Simulation summary

hafnium rhodium phosphide (HfRhP) in P-62m
functional: revTPSS
cell volume per atom: 14.8 Å³ per atom

hafnium gallium carbide (Hf2GaC) in P63/mmc
functional: r²SCAN
near-Fermi-level density of states (DOS, window half-width ≈ 0.2 eV): 0.274 states/eV per atom

ordered Cd0.5Hg0.5S in P3m1
functional: r2SCAN+SOC
calculated smallest valence-to-conduction band gap at the same k-point: 0.484 eV

ordered Sn0.6Si0.4 in Imm2
functional: PET-OMAD-S (machine-learned potential)
bulk elastic modulus: 53 GPa

CuCd2InSe4 in Cm, +2% biaxial strain in the (010) plane
functional: GGA-PBEsol
ΔE vs. the undeformed cell: 5.454 meV atom⁻¹
mean biaxial stress (tension positive): 1.684 GPa

strontium zinc silicide (SrZnSi) in I41md
functional: PET-MAD-S 1.6 (machine-learned potential)
cell volume per atom: 23.5 Å³ per atom

PtSn3S8 in R-3m
functional: BLYP
cell volume per atom: 26.1 Å³ per atom

YScGa2N4 in P4mm
functional: GGA-PBEsol
cell volume per atom: 11.4 Å³ per atom

Al4NSb3 in I-42m
functional: HSE
cell volume per atom: 22.7 Å³ per atom

intermetallic WCo2Ni in P4/mmm, with the lattice vectors of TiCo2Ni
functional: WC
net magnetic moment μ: 0.00 μ_B/atom

Hg3Mg4S6Se in R3m, 1 GPa
functional: optB88-vdW
cell volume per atom: 24.9 Å³ per atom

Y2SiTe in P4/mmm
functional: HSEsol
lowest zone-centre optic mode frequency (negative when imaginary): 69.64 cm⁻¹

hafnium germanide (Hf2Ge) in I4/mcm
functional: PET-MAD-S 1.6 (machine-learned potential)
lowest zone-centre optic mode frequency (negative when imaginary): 82.41 cm⁻¹

manganese iron silicide (MnFe2Si) in Fm-3m, [110]–[001] shear strain: +1.2%
functional: optB86b-vdW
net magnetic moment μ: 0.75 μ_B/atom
expt.: unstrained MnFe2Si (L2_1, Fm-3m): saturation moment per atom 0.44 μB

AuRb3C4N4 in R3c, with the lattice vectors of K3AuC4N4
functional: r2SCAN0
calculated smallest valence-to-conduction band gap at the same k-point: 6.601 eV

LaFClI in R3m, (0001) biaxial strain, ε = +0.75%
functional: HSE06+BSE
remark: doubtful
Eb^exc of the direct-exciton ground state: 0.957 eV
first bright exciton energy EX: 3.337 eV
refractive index n at 589 nm with electron-hole interaction: 2.085

LuMgNO in Pmc21, with the lattice vectors of MgLaNO
functional: r2SCAN+D3(BJ)-ATM
calculated VBM–CBM gap: 2.03 eV

magnesium tin telluride (Mg3SnTe4) in R-3m
functional: GGA-PBEsol
remark: without LO-TO splitting
highest-frequency Γ mode without LO–TO splitting: 264 cm⁻¹

CrRu5 in Cmmm
functional: GGA-PBEsol
cell volume per atom: 13.1 Å³ per atom

InB4P4Sb in I-4, with the lattice vectors of GaB4P4Sb
functional: DD-r2SCANH
calculated VBM–CBM gap: 1.60 eV

Ti2SiC in P4/mmm
functional: r²SCAN
lattice parameter along the a axis: 3.340 Å
lattice parameter c: 4.765 Å
calculated density: 4.244 g/cm3
mean NN distance: 2.361 Å
minimum distance from C to its nearest neighbors: 2.361 Å
longest C bond length in the first coordination shell: 2.383 Å

NiIrSrBaO6 in F-43m
functional: rMGGAC
highest spin moment of any atom: 1.778 μ_B

ordered Sn1.5Ge1.5Pb in R3m
functional: HSE
cell volume per atom: 31.9 Å³ per atom

beryllium selenide (BeSe) in P4/nmm, uniaxial strain ε = -1% along [100]
functional: HSE06+D3
lattice parameter c: 5.774 Å
calculated density: 3.939 g/cm3
mean NN distance: 2.234 Å
minimum distance from Be to its nearest neighbors: 2.234 Å
longest Be bond length in the first coordination shell: 2.243 Å
avg. transverse strain εT: 0.197 %
expt.: unstrained BeSe (sphalerite, F-43m): density 4.315 g/cm³